First-principles data

crystal; space group; method; remark; result; measured
Mg3O8Ti3; C2/m, #12; r2SCAN+U; -; energy of the lowest non-altermagnetic order relative to the lowest altermagnetic order -11.4 meV per magnetic atom; -
Fe3Ge2; R-3m, #166; DFT-r2SCAN; -; "crystal density 7.53 g/cm3; energy relative to competing phases 24 meV/atom; cohesive energy (E_coh) 4.39 eV atom⁻¹; Fermi-level density of states 0.51 per eV per atom"; -
As8CdPb; P-1, #2; r2SCAN+rVV10; -; computed energy gap 0.00 eV; -
FeGa2N3; Cmc21, #36; DFT-r2SCAN; -; atomic volume 11.4 Å3/atom; -
NaHf2O3(BO3); Pc; DFT-r2SCAN; -; "crystal density 7.51 g/cm3; cohesive energy (E_coh) 6.84 eV atom⁻¹"; -
AsC3Sc5; Pbam, #55; DFT-r2SCAN; -; atomic volume 15.7 Å3/atom; -
Nb3NiSi2; Pmc21; DFT-r2SCAN; -; net magnetic moment μ 0.00 Bohr magnetons per atom; -
RuSTe; P213, #198; r2SCAN+rVV10; -; "crystal density 7.88 g/cm3; energy relative to competing phases 64 meV/atom; cohesive energy (E_coh) 4.60 eV atom⁻¹"; -
HgCo4Te4; I4/mmm; r2SCAN+rVV10; -; enthalpy of formation 0.02 eV atom⁻¹; -
C9Ga9Mn12Nb4Zr2; C2/m, #12; DFT-PBEsol; -; "shear modulus 108 GPa; elastic modulus (E) 271 GPa"; -
AlLa3O9Sc2; P-3c1, #165; DFT-HSE06; -; computed Eg (direct) 6.05 eV; -
CoLi2O2; Ibca, #73; r2SCAN+U; -; "largest atomic magnetic moment 2.40 μ_B; magnetisation μ0M 0.00 T; E(lowest non-FM order) − E(FM) -71 meV per magnetic atom"; -
Ba3IrO6; P63/mmc, #194; DFT-r2SCAN; -; enthalpy of formation -2.16 eV atom⁻¹; -
AgLiN2S2Zr2; Pm, #6; DFT-r2SCAN; -; "shear modulus 44 GPa; elastic modulus (E) 112 GPa"; -
Ba3InSb4Y; Pnma, #62; DFT-HSE06; -; enthalpy of formation -1.08 eV atom⁻¹; -
La2Ni2Se5; C2; r2SCAN+rVV10; -; net magnetic moment μ 0.00 Bohr magnetons per atom; -
Ge3WN4; C2/c; DFT-r2SCAN; -; atomic volume 13.0 Å3/atom; -
In3NiO6; R3, #146; r2SCAN+U; -; net magnetic moment μ 0.10 Bohr magnetons per atom; -
NbO2; I41/amd, #141; r2SCANh; -; enthalpy of formation -2.71 eV atom⁻¹; NbO2 (I41/a): formation enthalpy = -796.2 kJ/mol (298 K)
Cr2MgTe5Zr; Pmn21, #31; r2SCAN+rVV10; the magnetic order is undecided; "largest atomic magnetic moment 3.67 μ_B; magnetisation μ0M 0.36 T; absolute spin polarisation at the Fermi level 46 %; E(lowest non-FM order) − E(FM) 0.0 meV per magnetic atom"; -
O5Sn3V; P4mm, #99; r2SCAN+U+rVV10; -; "crystal density 6.10 g/cm3; energy relative to competing phases 70 meV/atom"; -
Au2P2Y; I41/amd, #141; the learned potential PET-MAD, at its own relaxed structure and not DFT's; -; "equilibrium volume predicted by a machine-learned interatomic potential 20.78 Å3/atom; ML-potential energy of formation for structures optimised with the same potential -0.598 eV atom⁻¹; formation energy with respect to competing phases, with relaxations and energies from the same ML interatomic potential 221 meV/atom"; -
Fe2O3SeSi; I4/mmm, #139; r2SCAN+rVV10; -; "crystal density 3.81 g/cm3; energy relative to competing phases 120 meV/atom; cohesive energy (E_coh) 5.42 eV atom⁻¹"; -
CoNiPt2; P4/mmm, #123; DFT-r2SCAN; -; net magnetic moment μ 0.93 Bohr magnetons per atom; -